First-principles data

Task: estimate the rev-vdW-DF2 result for the band of the Si-H stretch of SiH bonded to Ge and two Si (one mode per cell) beside the reacting site before the step Si2H6(g) → Si2H5* + H* (at two bonded surface atoms (bare Ge and bare Ge)) on H/Si(110) (H-capped everywhere but the reacting site) (1.3 nm² cell) (remark: not checked against measurements).
Answer: infrared intensity (per cell, field normal to the surface) 10 km/mol

Task: estimate the PBEsol result for the band of the bend of CH bonded to two C and Hf (the 5th highest in wavenumber of 6 such; 2 modes per cell) at the reacting site before the step O-Hf(C5H5)(NMe2)(OH)* + H2O → O-Hf(C5H5)(OH)2* + HNMe2 (earlier: HfCp(NMe2)3 binds at O-H and loses NMe2 as HNMe2, then H2O replaces the grafted group's NMe2 with OH, releasing HNMe2) on α-cristobalite SiO2(101) slab bearing 4.9 single silanols (≡Si-OH) per square nanometer of surface (1.6 nm² cell) (remark: not checked against measurements; rough, from few k-points).
Answer: infrared intensity (per cell, summed over both in-plane directions) 1.7 km/mol

Q: What does r2SCAN+rVV10 give for the band of the bend of CH bonded to two C and Ir (mixed with the C-C stretch of CH bonded to two C and Ir; the highest in wavenumber of 5 such; 2 modes per cell) at the reacting site before the step C5H5* + H* → CpH (earlier: CpH dissociates at a bond to H) on adsorbate-free Ir(111) (1.0 nm² cell) (remark: not checked against measurements)?
A: The infrared intensity (per cell, field normal to the surface) is 0.0 km/mol.

Q: What does PBEsol give for the band of the antisymmetric N-H stretch of NH2 bonded to Hf (the lower in wavenumber of 2 such; one mode per cell) at the reacting site before the step N-HfCl(NH2)2* + NH3 → N-Hf(NH2)3* + HCl (earlier: HfCl4 binds at N-H and loses Cl as HCl, then NH3 replaces the grafted group's Cl with NH2, releasing HCl (twice)) on NH2/NH-terminated β-Si3N4(0001) (6.0 NH2 nm⁻², 6.0 NH nm⁻²) (1.5 nm² cell) (remark: not checked against measurements; rough, from few k-points)?
A: The infrared intensity (per cell, summed over both in-plane directions) is 1.9 km/mol.